Calculations on B19 TiPd (Pmma) with DFT (r2SCAN) yield a longest distance from Pd to its first shell of neighbours of 2.924 Å.
Calculations on orthorhombic Au2 Cu1 Pd6 Zn3 (Cmmm, orthorhombic) (10 GPa) with DFT (r2SCAN) yield a longest distance from Pd to its first shell of neighbours of 3.103 Å and a change in volume of -5.186 %.
With DFT (r2SCAN), we obtain for Ti3WPd2 (Cmmm) (at 3 GPa) a longest distance from Pd to its first shell of neighbours of 3.201 Å and a change in volume of -1.621 %.
Calculations on orthorhombic H4 K1 Pd2 Rb3 (Amm2, orthorhombic) (under uniaxial strain of -0.8% in the [010] direction) with hybrid DFT (HSE06) yield a longest distance from Pd to its first shell of neighbours of 1.710 Å and a mean transverse strain of 0.158 %.
With DFT (PBEsol), we obtain for orthorhombic Pd1 V1 (Pmma, orthorhombic) (under uniaxial strain of +1.5% in the [100] direction) a longest distance from Pd to its first shell of neighbours of 2.746 Å and a mean transverse strain of -0.427 %.
With DFT (r2SCAN), we obtain for NbPd2 (Immm) a longest distance from Pd to its first shell of neighbours of 2.827 Å.
Calculations on orthorhombic Pd1 Y1 (Cmcm, orthorhombic) (under uniaxial strain of +1.2% in the [010] direction) with DFT (r2SCAN) yield a longest distance from Pd to its first shell of neighbours of 3.000 Å and a mean transverse strain of -0.423 %.
With DFT (r2SCAN), we obtain for W2AuPd3 (Pmm2) (+1.6% uniaxial strain along [001]) a longest distance from Pd to its first shell of neighbours of 2.924 Å and a mean transverse strain of -0.449 %.
Calculations on orthorhombic Cl4 Cs1 K1 Pd1 (Pmmm, orthorhombic) ((001)-plane biaxial strain: -1.5%) with DFT (r2SCAN) yield a longest distance from Pd to its first shell of neighbours of 2.319 Å and a strain normal to the (001) plane of 0.934 %.
With DFT (PBEsol), we obtain for monoclinic Ce1 Pd2 Sb2 Zr1 (C2/m, monoclinic) (under uniaxial strain of -1.5% in the [11-20] direction) a longest distance from Pd to its first shell of neighbours of 2.951 Å and a mean transverse strain of 0.589 %.
Calculations on orthorhombic Pd2 W1 (Immm, orthorhombic) with DFT (r2SCAN) yield a longest distance from Pd to its first shell of neighbours of 2.777 Å.
With DFT (r2SCAN), we obtain for orthorhombic Nb1 Pd1 W1 Zr1 (Immm, orthorhombic) (under uniaxial strain of -1% in the [010] direction) a longest distance from Pd to its first shell of neighbours of 3.427 Å and a mean transverse strain of 0.341 %.
With hybrid DFT (HSE06), we obtain for orthorhombic O1 Pd1 Rb2 Se1 (Imm2, orthorhombic) a longest distance from Pd to its first shell of neighbours of 2.403 Å.
Calculations on La2PdSi3 (Pmm2) (+1% biaxial strain in the (001) plane) with DFT (r2SCAN) yield a longest distance from Pd to its first shell of neighbours of 2.426 Å and a strain normal to the (001) plane of -0.585 %.
Calculations on orthorhombic Mg1 Pd5 (Cmmm, orthorhombic) ((001)-plane biaxial strain: -1.2%) with DFT (r2SCAN) yield a longest distance from Pd to its first shell of neighbours of 2.808 Å and a strain normal to the (001) plane of 1.639 %.
Calculations on orthorhombic Ag5 Pd1 (Cmmm, orthorhombic) ((100)-plane biaxial strain: +2.4%) with DFT (r2SCAN) yield a longest distance from Pd to its first shell of neighbours of 2.916 Å and a strain normal to the (100) plane of -3.432 %.
Calculations on triclinic Br6 Pd1 Se2 (P-1, triclinic) (2 GPa) with r2SCAN+D3(BJ) yield a longest distance from Pd to its first shell of neighbours of 2.455 Å and a change in volume of -11.21 %.
Calculations on monoclinic Ni1 Pd8 Ru1 V2 (C2/m, monoclinic) (under uniaxial strain of +0.8% in the [010] direction) with DFT (r2SCAN) yield a longest distance from Pd to its first shell of neighbours of 2.789 Å and a mean transverse strain of -0.271 %.
With DFT (r2SCAN), we obtain for orthorhombic Ge3 Ni1 Pd2 Ti3 (Amm2, orthorhombic) a longest distance from Pd to its first shell of neighbours of 3.034 Å.
Calculations on monoclinic Au4 Pd1 Sn1 (C2/m, monoclinic) ((010)-plane biaxial strain: +1.5%) with DFT (r2SCAN) yield a longest distance from Pd to its first shell of neighbours of 3.073 Å and a strain normal to the (010) plane of -2.297 %.
With DFT (r2SCAN), we obtain for orthorhombic Cu5 Pd3 (Cmmm, orthorhombic) (under uniaxial strain of +1.6% in the [001] direction) a longest distance from Pd to its first shell of neighbours of 2.790 Å and a mean transverse strain of -0.692 %.
With DFT (r2SCAN), we obtain for Pd2B (Pnnm) a longest distance from Pd to its first shell of neighbours of 2.135 Å.